Computed values

ωB97M-V//PBE0-D3(BJ) run on gas-phase reaction Ta(OMe)5 + NH3 → Ta(NH2)(OMe)4 + MeOH (remark: not checked against measurements) finished: reaction enthalpy at 298 K = 45.9 kJ mol⁻¹, Gibbs energy change on reaction at 298 K and 1 bar = 41 kJ mol⁻¹, Gibbs energy change on reaction at 500 K and 1 bar = 38 kJ mol⁻¹, Gibbs energy change on reaction at 700 K and 1 bar = 34 kJ mol⁻¹
ωB97M-V//ωB97X-D3(BJ) run on the gas-phase dissociative ionization e⁻ + PMe2(NEt2) → PMe(NEt2) + CH3⁺ + 2 e⁻ (remark: not checked against measurements) finished: thermochemical threshold at 0 K = 12.71 eV
rev-vdW-DF2//r2SCAN+rVV10 run on methylated amorphous SiO2 (a model of SiOCH), with 2.8 Si-CH3 and 1.4 OH per nm², reaction C2H3O2* + H* → AcOH at a full inhibitor layer of acetic acid (bound by AcOH + OH* → C2H3O2* + H2O; 0.7 per nm²), 1.45 nm² cell (remark: r2SCAN+rVV10 missed its lab check on layers' densities and losses; a lower path may exist; one patch of a glass that a learned potential made; the products lie above the transition state; the saddle may be that of another motion; the slab may have a lower form) finished: activation energy barrier = 0.81 eV
ωB97X-D3(BJ) run on gaseous RuO2(SiH3O)2 finished: magnitude of the dipole moment = 1.76 D
PBE0-D3(BJ)//ωB97X-D3(BJ) run on gas-phase ion-pair formation e⁻ + NHtBu → tBu⁺ + NH⁻ + e⁻, parent molecule: tert-butylaminyl radical (remark: not checked against measurements) finished: thermochemical threshold at 0 K = 9.71 eV
ωB97X-D3(BJ) run on bimolecular gas-phase exchange InF3 + Al(CH3)2Cl → InClF2 + Al(CH3)2F finished: interatomic distance R(In-Cl) of the newly created bond in the first product = 2.27 Å, MBO of the newly formed In–Cl bond in product 1 = 1.09, q_In (Hirshfeld, product 1) = 0.87 e, Al-F distance (new bond, second product) = 1.67 Å, Al-F Mayer BO (bond formed, product 2) = 1.06, Hirshfeld charge on Al in the second product = 0.65 e
r2SCAN-D4//ωB97X-D3(BJ) run on SiF3⁻ formation through loss of neutral OH in DEA to gaseous SiF3(OH) (remark: not checked against measurements) finished: thermochemical threshold at 0 K = 3.54 eV
ωB97M-V//ωB97X-D3(BJ) run on gaseous CH3Cl, name: chloromethane (remark: not checked against measurements) finished: AEA (anion consists of loosely bound fragments) = 0.16 eV, vertical detachment energy of the anion (weakly bound fragments) = 3.77 eV
r2SCAN+rVV10 run on unsupported (011) nanosheet comprising 8 cationic layers of orthorhombic Pca21-Hf0.5Zr0.5O2, polarization along the c axis, alternating Hf/Zr layers, coverage of 2 H2O per 37 Å² on each surface (remark: not checked against measurements) finished: E(parent bulk) − E(monoclinic P21/c bulk) = 38.7 meV per cation
transition-state theory on optB88-vdW//r2SCAN+rVV10 run on TiN(111) + 1 ML O (next-layer N sites) + 1/3 ML H (on O), reaction Mo(CO)6 → Mo(CO)5* + CO, 0.93 nm² periodic slab, gas held at 10 Pa (remark: not checked against measurements) finished: Ea,des of the gaseous product at 250 °C (Arrhenius) = 0.29 eV, log10 of the desorption rate constant of the gaseous product in s⁻¹ at 250 °C = 11.8
PBE0-D3(BJ)//ωB97X-D3(BJ) run on the gas-phase protolysis BF3 + HCl → BClF2 + HF finished: enthalpy of reaction at 298 K = 61.9 kJ mol⁻¹
optB88-vdW//rev-vdW-DF2 run on the reaction SiHI* → SiH* + I* on Si/Ti-terminated C54-TiSi2(131) (axes a < b < c) (remark: not checked against measurements) finished: ΔEr (each adsorbed species calculated separately) = -0.55 eV